Computed values

crystal & case & functional & remark & result \\
\hline
bare rutile TiO2(110) & surface Ti atom (bonded to 5 O, and to Cl of the adsorbate; 1.3 Å below the adsorbate-free surface's top heavy atom; one of 2 alike) beside the adsorbed product of the step Si2Cl6 → SiCl3* + SiCl3* (SiCl3 = trichlorosilyl), coverage 0.87 per nm² & PBEsol ΔSCF on r2SCAN+rVV10 geometries & its lab check passed, but had no case like this; its calibration, in a metal, may not carry over; the product may have lower forms; less sure, as electrons probably drifted into a level that the hole pulls down; less sure for a transition metal in a compound & core-level Ti 2p3/2 binding energy (from the vacuum level of the adsorbate-free surface, calibrated to one measured line) 463.20 eV \\
self-trapped holes (a peroxide at charge +2) in amorphous In-Ga-Zn oxide (In:Ga:Zn = 2:3:1) & on atoms within a few Å of an O site at the top of the valence band, originally bonded to Ga at 1.86 Å, Zn at 1.88 Å, In at 2.06 Å & HSE06 (relaxed in HSE06) & a learned potential made the glass; not checked against measurements, and a related check on crystals missed; one site in one model; a lower form of another sort isn't counted & effective correlation energy U -0.82 eV \\